Simulation summary

According to HSE06, Hg$_3$SbI$_2$Cl (space group Pm, no. 6) has a theoretical minimum direct band gap of 1.13 eV.

At the r²SCAN level, ordered PbZr$_{0.25}$Ti$_{0.75}$O$_3$ (space group I4mm, no. 107) shows a phononic thermal conductivity κ$_{ph}$ parallel to the crystallographic a axis at 300 K from the BTE at the r2SCAN level of 2.37 W/mK, a κ$_L$ along b at 300 K (r2SCAN, phonon BTE) of 2.37 W/mK, a lattice contribution to the c-axis thermal conductivity at 300 K from Boltzmann transport theory at the r2SCAN level of 1.43 W/mK, a κ-weighted median phonon MFP (r2SCAN, BTE, 300 K) of 5.3 nm, a r2SCAN-BTE orientationally averaged lattice thermal conductivity at 300 K in the isotopically pure limit of 2.06 W/mK and a fractional four-phonon contribution to the inverse lifetime of heat-carrying phonons at 300 K from Boltzmann transport theory at the r2SCAN level of 24.0 %.

At the r2SCAN+rVV10 level, Cu$_6$Pd$_{12}$Sb (space group R-3, no. 148) shows an atomic volume of 14 Å³ per atom.

According to r²SCAN, Ti2NbBi (space group P4/mmm) has a modulus of elasticity in shear of 63 GPa and an elastic modulus of 161 GPa.

At the r2SCAN+rVV10 level, the (170) face of CuZr$_2$Ge$_4$ (space group Cmcm, no. 63) shows an electron work function of 4.4 eV.

At the HSE06 level, lithium borocarbide (space group I4/mcm, no. 140) shows a formation energy per atom of -0.1 eV/atom.

At the r²SCAN level, Ag$_2$RuSc$_8$ (space group C2/m, no. 12) shows a modulus of elasticity in shear of 24 GPa and an elastic modulus of 66 GPa.

According to HSE06, MgZrO3 (space group R3c) (remark: without LO-TO splitting) has a highest optical phonon frequency at Γ of 752 1/cm.

According to r²SCAN, Zr$_2$NaAsTe$_2$ (space group P-3m1, no. 164) has a crystallographic density D$_x$ of 5.87 g/cc, an energy above the convex hull of competing phases of 8 meV/atom, a cohesive energy of 4.54 eV/atom and a D(E$_F$) of 0.30 per eV per atom.

According to r2SCANh, In2MoO6 (space group P42/mnm) has a magnetic moment per atom of 0.0 μB/atom.

According to Boltzmann equation in r2SCAN+U, V$_2$MnBaO$_8$ (space group C2/c, no. 15) (temperature: 300) (remark: without scattering by spins) has an isotropically averaged lattice contribution to the thermal conductivity at 300 K (DFT+U, r2SCAN functional) of 2.41 W/mK, a smallest principal value of the lattice thermal conductivity tensor at 300 K from the Boltzmann transport equation with r²SCAN+U of 1.96 W/mK and a κ$_L$,max/κ$_L$,min at 300 K from the r²SCAN+U phonon BTE of 1.62.

At the HSE06 level, Lu$_3$B$_5$O$_{12}$ (space group Pmna, no. 53) shows a theoretical minimum direct band gap of 7.24 eV.